Calculated properties

| Formula | Symmetry | System | Functional | Remark | Substitutional energy [eV] |
|---|---|---|---|---|---|
| RbMgBO3 | P6_3/mmc | boron-site zinc, substituted fraction x = 1/6 | PBEsol+D3(BJ) | doubtful: it includes the strain energy of another functional's geometry | 5.21 |
| Al3P2As | Imm2 | aluminum-site tin (next to 2 As and 2 P), substituted fraction x = 1/15 | BLYP | doubtful: it includes the strain energy of another functional's geometry | 2.88 |
| InGaO3 II | - | indium-site zinc, substituted fraction x = 1/6 | MACE-MPA-0 (machine-learned potential) | - | 1.79 |
| In2O3 | R3m | indium-site germanium (5-fold site), substituted fraction x = 1/14 | r2SCAN+rVV10 | doubtful | -0.36 |
| In2AlSb3 | I-4m2 | aluminum-site gallium, substituted fraction x = 1/5 | GGA-PBE | doubtful: it includes the strain energy of another functional's geometry | 0.07 |
| InGa2P3 | Cm | phosphorus-site tin (next to 3 Ga and 1 In), biaxial ε∥ = -3.6% in (11-20) ({110} in cubic indices), 1/12 substitution | GGA-PBE | - | 2.04 |
| ordered BaZr0.5Ti0.5O3 | P4mm | titanium-site tantalum, substituted fraction x = 1/4 | PET-OMat-S (machine-learned potential) | - | 0.17 |
| Zr3ScN4 | Pm-3m | nitrogen-site oxygen (next to 2 Sc and 4 Zr), substituted fraction x = 1/16 | GGA-PBE | - | -1.68 |
| ScTlS2 | P6_3/mmc | thallium-site calcium, substituted fraction x = 1/8 | rev-vdW-DF2 | doubtful: it includes the strain energy of another functional's geometry | -1.94 |
| ScHf3Al12 | P4mm | aluminum-site indium (site 7 of 8), substituted fraction x = 1/24 | PET-MAD-S 1.6 (machine-learned potential) | - | 0.37 |
| Co2NiSi6 | P-3m1 | silicon-site gallium (next to 4 Co), substituted fraction x = 1/24 | r²SCAN | - | 0.70 |
| scheelite-type HfGeO4 | - | oxygen-site fluorine, substituted fraction x = 1/16 | SevenNet-l3i5 (machine-learned potential) | - | 0.22 |
| Pt2Ga3 | P-3m1 | platinum-site nickel, substituted fraction x = 1/12 | r2SCAN+rVV10 | - | 0.68 |
| NaBeAs | P6_3/mmc | beryllium-site iron, substituted fraction x = 1/8 | r²SCAN | - | 1.46 |
| ordered InSe0.75S0.25 | P3m1 | indium-site cadmium (site 2 of 4), substituted fraction x = 1/16 | PET-OMat-S+D3(BJ) (machine-learned potential) | - | 0.58 |
| Ca3CdO4 | Cmmm | oxygen-site chlorine (next to 5 Ca and 1 Cd), substituted fraction x = 1/16 | MS2 | doubtful: it includes the strain energy of another functional's geometry | 3.95 |
| SnGe | P3m1 | Mn substituting for Sn, 1 in 18 | GGA-PBE | doubtful | 1.35 |
| ordered In0.5Ga0.5Te | P-6m2 | indium-site lead, substituted fraction x = 1/8 | PBE+D3(BJ) | - | 0.99 |
| PbSi5Ge6 | P3m1 | germanium-site arsenic (site 2 of 6), substituted fraction x = 1/18 | PET-OMat-S (machine-learned potential) | - | 0.27 |
| rock-salt HfC | Fm-3m | O substituting for C, 1 in 16 | MACE-MPA-0 (machine-learned potential) | - | -3.97 |
| BaSr2Ti3O9 | P-3m1 | titanium-site ruthenium (site 2 of 2), substituted fraction x = 1/6 | GGA-PBEsol | - | 6.69 |
| SrTl | P4/mmm | strontium-site barium, biaxial ε∥ = +2.4% on (001), doping level 1/16 | GGA-PBEsol | - | 0.06 |
| Cd2GaTaP4 | Pmm2 | phosphorus-site germanium (next to 2 Cd and 2 Ta), substituted fraction x = 1/16 | GGA-PBE | doubtful: it includes the strain energy of another functional's geometry | 1.81 |
| Li2ZnSnSe4 | I-4 | zinc-site bismuth, substituted fraction x = 1/4 | LDA | doubtful: it includes the strain energy of another functional's geometry | 1.92 |
| NiCo2S4 | I4_1/amd | cobalt-site magnesium, substituted fraction x = 1/8 | GGA-PBE | - | 0.04 |
| Al6Sb5As | Pm | antimony-site tellurium (site 2 of 5), substituted fraction x = 1/10 | PET-OMat-S (machine-learned potential) | - | -0.05 |
| Pt2CuAl2 | P3m1 | platinum-site ruthenium (next to 5 Al, 3 Cu and 3 Pt), substituted fraction x = 1/12 | LDA | doubtful: it includes the strain energy of another functional's geometry | 1.57 |
| ordered In0.5Al0.5P0.75As0.25 | Pmm2 | aluminum-site zinc (next to 4 P), substituted fraction x = 1/8 | AM05 | doubtful: it includes the strain energy of another functional's geometry | 1.19 |
| CuGaTe2 | R-3m | Co substituting for Cu, 1 in 7 | SevenNet-l3i5 (machine-learned potential) | - | -0.08 |
| RuCo4Si10 | C2/m | Fe substituting for Co (site 1 of 2), 1 in 8 | GGA-PBE | - | 0.56 |
| RuAl | R-3m | aluminum-site tin, biaxial ε∥ = -1.5% on (111), doping level 1/16 | SevenNet-l3i5 (machine-learned potential) | - | 1.55 |
| ordered In0.5Al1.5O3 | R3 | indium-site cadmium, substituted fraction x = 1/4 | LDA | doubtful: it includes the strain energy of another functional's geometry | 3.04 |